Computed values

formula & symmetry & case & theory & remark & result \\
\hline
tetragonal Ba$_{5}$Pb$_{3}$ & I4/mcm & r2SCAN structure & LAK + Boltzmann transport with a constant mean free path & the same calculation in r2SCAN missed its lab check; the structure isn't fully relaxed; so anisotropic that a polycrystal's value can lie far from the mean & 295 K ordinary Hall coeff. (low field, B along a, − for electrons, + for holes) -78.0 ×10⁻¹⁰ m³/C; 295 K low-field ordinary Hall coefficient (B along c, electrons negative, holes positive) 78.6 ×10⁻¹⁰ m³/C; ordinary ⟨R$_{H}$⟩ (295 K, B → 0, orientation average) -25.8 ×10⁻¹⁰ m³/C \\
a-InGaZnO$_{4}$ at a low density of 5.24 g/cm³ & - & Ga atom (with a share of the trapped electrons; neighbours O at 1.86, 1.88 and 1.90 Å; nearest metal In at 2.64 Å; 2.19 Å from the defect) at an O vacancy holding one H (charge -1; as H on metal; the missing O was bonded to 2 Ga and 1 Zn; nearest metals Ga at 2.0 Å, Ga at 2.2 Å, In at 2.6 Å, Zn at 2.6 Å and Ga at 3.3 Å) & r2SCAN & such values missed their lab check; a learned potential made the glass; it may ionize in a larger cell; metals trap two of the electrons, and in HSE06 such forms are almost never as stable as charge +1 & ⁷¹Ga quadrupole coupling C_Q (eQV_zz/h) 22.4 MHz; quadrupolar asymmetry parameter η$_{Q}$ 0.74 \\
the gas-phase dissociative electron attachment e⁻ + InH2(NMe2) → InH2 + NMe2⁻ & - & - & B2GP-PLYP-D3(BJ)//ωB97X-D3(BJ) & not checked against measurements & 0 K thermochemical threshold energy 2.32 eV \\
reaction Ti(CH3)2Cp2(g) + 2 SiH2I2(g) → TiSi2(s) + 12/5 CpH(g) + 4/5 H2(g) + 4 HI(g) & - & - & RPBE//rev-vdW-DF2 & this method missed its lab check, putting depositions too far uphill & electronic energy of reaction 3.16 eV; reaction Gibbs energy at 200 °C with all gaseous species at partial pressures of 1 bar 0.20 eV; reaction Gibbs energy at 300 °C with all gaseous species at partial pressures of 1 bar -0.34 eV; reaction Gibbs energy at 400 °C with all gaseous species at partial pressures of 1 bar -0.87 eV \\
cubic magnesium oxide & Fm$\bar{3}$m & $\mathrm{B_{Mg}}$-$\mathrm{H_{i}}$, charge 0, atom: O with 5 Mg at 1.95 to 2.07 Å, 2.1 Å from the defect & r2SCAN ΔSCF & such values missed their lab check & E$_{B}$(O 1s) − E$_{B}$(O 1s, perfect crystal) -0.94 eV; O 1s BE shift due to initial-state effects, relative to the perfect lattice -1.00 eV; final-state contribution to the O 1s core-level shift relative to the perfect crystal 0.06 eV \\
4H-silicon carbide & P6$_{3}$mc & point defect $\mathrm{O_{C}}$, 4H polytype, hexagonal (h) C site, charge +2, no free-carrier scattering, 1e20 defects/cm³, averaged over directions & r2SCAN + T-matrix and Boltzmann transport & this method missed its lab check on dopants that give free carriers & lattice thermal conductivity at 300 K with defect scattering from the mass difference only 425 W/(m K) \\
gaseous BiOCl⁻ & - & doublet, anion of: chlorooxobismuth & ωB97X-D3(BJ) & - & zero-point energy 0.071 eV \\
otherwise H-covered Si(001) with a (2×1) reconstruction & - & reaction AsH2* + H* → AsH* + H2(g) (elimination from an adsorbed fragment; the group's H leaves with the other site's H) at neighbouring atoms of two dimers in one row (Ge-AsH2 and Ge-H), 2.36 nm² cell & RPBE//r2SCAN+rVV10 & not checked against measurements & reaction energy to the separated products 0.75 eV \\